At the RPBE//r2SCAN+rVV10 level, the reaction Zr* + 4 F* + 3 CH3OH(g) → Zr vacancy + ZrF(OCH3)3(g) + 3 HF(g) at a top Zr atom (originally bonded to 6 F; already out on the surface, 6.4 Å from its lattice site) on F-covered monoclinic ZrO₂(-111), 18.0 F atoms/nm² (restructured surface, 1.33 nm² supercell) (remark: r2SCAN+rVV10 missed its lab check on which materials etch; the surface has many rebuilt forms, and lower ones may exist; the surface is metastable, as it has a lower form) shows an overall energy of reaction per atom etched of 2.39 eV.

At the RPBE//r2SCAN+rVV10 level, the reaction Hf* + 4 F* + 2 CH3CN(g) → Hf vacancy + HfF4(CH3CN)2(g) at a top Hf atom (originally bonded to 6 F) on HfF₄(100) (periodic surface cell, 1.52 nm² in area) (remark: not checked against measurements) shows an overall energy of reaction per atom etched of 0.13 eV.

At the rev-vdW-DF2//r2SCAN+rVV10 level, the reaction Ga* + 3 F* + 3 Zn(C2H5)2(g) → Ga(C2H5)3(g) + 3 ZnF(C2H5)(g) at the added Ga atom (originally bonded to 6 F) on (01-12) surface of GaF₃ with one extra GaF₃ unit (periodic surface cell, 2.01 nm² in area) (remark: r2SCAN+rVV10 missed its lab check on which materials etch) shows an overall energy of reaction per atom etched of 1.34 eV.

According to ωB97M-V//r2SCAN+rVV10, the reaction Al* + 3 F* + 2 PEt3(g) → AlF3(PEt3)2(g) at the added Al atom (originally bonded to 5 F) on defective α-AlF₃(01-12) surface with one AlF₃ added as an ad-unit (periodic surface cell, 1.92 nm² in area) (remark: not checked against measurements) has an overall energy of reaction per atom etched of 1.04 eV.

At the ωB97M-V//r2SCAN+rVV10 level, the reaction Zr* + 4 F* + 3 SiI4(g) → Zr vacancy + ZrFI3(g) + 3 SiFI3(g) at a top Zr atom (originally bonded to 6 F) on amorphous ZrF₄ (periodic surface cell, 1.39 nm² in area) (remark: r2SCAN+rVV10 missed its lab check on which materials etch; one site of one small amorphous model) shows an overall energy of reaction per atom etched of 2.31 eV.